Formula	Space group	Method	Formation energy [eV atom⁻¹]
tetragonal SnPb3Se2Te2	P4/mmm	PET-OMAD-S (machine-learned potential)	-0.40